DFT results

Crystal, Space group, Theory, Result
Ti2Au2C (titanium gold carbide), P-3m1, r²SCAN, bulk modulus 152 GPa
Ca8Y4Cu3O6N6, Immm, r²SCAN, density 4.46 g/cm³; energy above competing phases 67 meV/atom; cohesive energy 5.45 eV/atom; states at Fermi level 0.15 per eV per atom